PBEsol+U+V run on PdRuF6 in R-3, element: Ru finished: mean U by linear response = 4.80 eV, mean V to the ligands by linear response = 1.14 eV, d share of the valence-band top by PBEsol+U+V = 51 %
PBEsol+U+V run on NiFeO(PO₄) in C2/c, element: Ni finished: mean U by linear response = 8.14 eV, mean V to the ligands by linear response = 1.07 eV, d share of the valence-band top by PBEsol+U+V = 15 %
PBEsol+U+V run on Mn2CrF6 in P42/mnm, element: Cr finished: mean U by linear response = 6.60 eV, mean V to the ligands by linear response = 1.29 eV, d share of the valence-band top by PBEsol+U+V = 71 %
PBEsol+U+V run on orthorhombic BiCrO₃, element: Cr finished: mean U by linear response = 6.46 eV, mean V to the ligands by linear response = 1.01 eV, d share of the valence-band top by PBEsol+U+V = 8 %
PBEsol+U+V run on Fe₃O₄ in Pmma, element: Fe finished: mean U by linear response = 6.40 eV, mean V to the ligands by linear response = 0.98 eV, d share of the valence-band top by PBEsol+U+V = 25 %
PBEsol+U+V run on MnTeO₃ in Cc, element: Mn finished: mean U by linear response = 6.68 eV, mean V to the ligands by linear response = 0.87 eV, d share of the valence-band top by PBEsol+U+V = 21 %
PBEsol+U+V run on Ca₃Co₃Fe₂O₁₂ in Ia3̄d, element: Co finished: mean U by linear response = 7.36 eV, mean V to the ligands by linear response = 1.72 eV, d share of the valence-band top by PBEsol+U+V = 14 %
PBEsol+U+V run on TaMoO₄ in I4₁md, element: Mo finished: mean U by linear response = 4.75 eV, mean V to the ligands by linear response = 1.14 eV, d share of the valence-band top by PBEsol+U+V = 50 %
PBEsol+U+V run on rhombohedral perovskite LaCoO₃, element: Co finished: mean U by linear response = 8.18 eV, mean V to the ligands by linear response = 1.01 eV, d share of the valence-band top by PBEsol+U+V = 3 %
PBEsol+U+V run on Fe₂O(PO₄) in C2/c, element: Fe finished: mean U by linear response = 6.89 eV, mean V to the ligands by linear response = 1.12 eV, d share of the valence-band top by PBEsol+U+V = 30 %
PBEsol+U+V run on NiCo₂O₂(BO₃) in P2/m, element: Co finished: mean U by linear response = 8.05 eV, mean V to the ligands by linear response = 0.96 eV, d share of the valence-band top by PBEsol+U+V = 23 %
PBEsol+U+V run on KTiF₄ in P4/mmm, element: Ti finished: mean U by linear response = 5.19 eV, mean V to the ligands by linear response = 1.65 eV, d share of the valence-band top by PBEsol+U+V = 78 %
PBEsol+U+V run on CrRuCl₆ in R3, element: Ru finished: mean U by linear response = 4.98 eV, mean V to the ligands by linear response = 0.53 eV, d share of the valence-band top by PBEsol+U+V = 31 %
PBEsol+U+V run on MgMnCl₄ in P2/m, element: Mn finished: mean U by linear response = 4.98 eV, mean V to the ligands by linear response = 0.03 eV, d share of the valence-band top by PBEsol+U+V = 20 %
PBEsol+U+V run on Sr₃Cu₂Fe₂O₅S₂ in I4/mmm, element: Fe finished: mean U by linear response = 6.40 eV, mean V to the ligands by linear response = 1.46 eV, d share of the valence-band top by PBEsol+U+V = 48 %
PBEsol+U+V run on Na₂CaMnCl₆ in R3̄, element: Mn finished: mean U by linear response = 4.98 eV, mean V to the ligands by linear response = -0.02 eV, d share of the valence-band top by PBEsol+U+V = 16 %
PBEsol+U+V run on Na₅FeO₃ in Cmc2₁, element: Fe finished: mean U by linear response = 7.95 eV, mean V to the ligands by linear response = 0.83 eV, d share of the valence-band top by PBEsol+U+V = 27 %
PBEsol+U+V run on Cs₂CrI₄ in Cmce, element: Cr finished: mean U by linear response = 5.92 eV, mean V to the ligands by linear response = 0.13 eV, d share of the valence-band top by PBEsol+U+V = 5 %
PBEsol+U+V run on spinel MnFe₂O₄, element: Fe finished: mean U by linear response = 5.79 eV, mean V to the ligands by linear response = 0.88 eV, d share of the valence-band top by PBEsol+U+V = 17 %
PBEsol+U+V run on Cs2CuFeBr6 in I4/mmm, element: Fe finished: mean U by linear response = 6.05 eV, mean V to the ligands by linear response = 0.36 eV, d share of the valence-band top by PBEsol+U+V = 53 %
PBEsol+U+V run on Na2WTcO6 in P21/c, element: Tc finished: mean U by linear response = 5.36 eV, mean V to the ligands by linear response = 1.57 eV, d share of the valence-band top by PBEsol+U+V = 31 %
PBEsol+U+V run on Ni₃Cr₂O₆ in C2/m, element: Cr finished: mean U by linear response = 6.31 eV, mean V to the ligands by linear response = 0.92 eV, d share of the valence-band top by PBEsol+U+V = 19 %